Compound  Space group  System  Method  Remark  Result
SnCdCu2Te4  Aem2, no. 39  -  rev-vdW-DF2  doubtful: it includes the strain energy of another functional's geometry  energy relative to the ordered I-42m structure 39.60 meV/atom
BiGaRbH  P3m1, no. 156  -  MACE-MPA-0 (machine-learned potential)  -  Hill shear modulus 8.99 GPa; aggregate Young's modulus Y (VRH) 23.65 GPa; C11 44.69 GPa; C12 17.58 GPa; C13 13.04 GPa; C33 24.89 GPa
W2VTa  Fm-3m, no. 225  -  HSE06  -  volume 15.6 Å3/atom
CrMnAl  I4mm  -  MACE-MPA-0 (machine-learned potential)  -  volume 12.2 Å3/atom
Al4PtNiIr4Mn2Nb4  I-42m, no. 121  -  MACE-MPA-0 (machine-learned potential)  without LO-TO splitting  highest-frequency Γ mode without LO–TO splitting 321 cm^-1
LaGaH4F2  I4/mmm  -  HSE06  -  electron effective mass m* 0.85 mₑ
UPt4B  P6/mmm  +0.5% biaxial strain in the (11-20) plane  LDA  -  theoretical energy band gap 0.00 eV
PdMn3Ti4  P4/mmm, no. 123  -0.8% strain applied along the [110] axis  r2SCAN  doubtful  volume 14.0 Å3/atom
TlSc2RbSe4  P-6m2, no. 187  at the lattice parameters of RbY2TlSe4  WC  -  direction-averaged hole mass m_h (harmonic mean) 0.589 mₑ
Sn2Ge3Se2Te3  R-3m, no. 166  -  r2SCAN  -  unit cell dimension a 4.227 angstrom; length of lattice vector c 52.05 angstrom; density 6.162 g cm⁻³; average nearest-neighbor distance 2.970 angstrom
C2F3N  Cmc21  at 3 GPa  r2SCAN  -  theoretical energy band gap 7.43 eV
GaVGe  P3_112, no. 151  at the lattice parameters of VSiGe  PBEsol  -  average nearest-neighbor distance 2.525 angstrom; ⟨d_NN⟩ (Ga site, 10-fold coordination) 2.622 angstrom
Ti2Ir2Co2ZnAl  P-4m2  -  r2SCAN  -  C13 169.3 GPa; C33 259.8 GPa; C44 126.2 GPa; largest on-site spin moment 1.094 μ_B; Hill-averaged Poisson ratio 0.317; polycrystalline P-wave velocity 5.393 km/s
CdLi4N2  C2/m, no. 12  -  HSE06  doubtful  electron effective mass m* 0.56 mₑ
Fr5BrClI3  P1, no. 1  Cm ordered phase, 37% dissimilar pairs  r2SCAN  -  unit cell dimension a 5.431 angstrom; b-axis lattice constant 9.378 angstrom; length of lattice vector c 12.12 angstrom; density 4.748 g cm⁻³; average nearest-neighbor distance 3.749 angstrom
Ni2Se3  Cmcm, no. 63  -  r²SCAN+rVV10  -  median photon energy of the optical transitions 2.071 eV